## B2 Cr2 Fe1 (Immm)
r²SCAN results
volume per atom: 8.9 Å^3/atom

## Ga4 Pd1 Ru3 (Pmmm)
r²SCAN results
volume per atom: 13.7 Å^3/atom

## Fe1 Ni3 Pd12 (P4/mmm)
r²SCAN results
volume per atom: 14.1 Å^3/atom

## B2 Fe2 Hf1 (I4/mmm)
r²SCAN results
volume per atom: 10.5 Å^3/atom